## bare Mo(110), surface Mo atom (bonded to 10 Mo, and to S of the adsorbate; level with the adsorbate-free surface's top heavy atom; one of 2 alike) beside reacted BuSH (split into C4H9S (on Mo) and H (on Mo)), coverage 0.89 per nm²
r2SCAN on r2SCAN+rVV10 geometries results
remark: other products may be lower
net Bader charge of the molybdenum atom in the ground state: 0.14 e
Bader atomic charge q(Mo) in the core-hole final state, hole charge counted: -0.31 e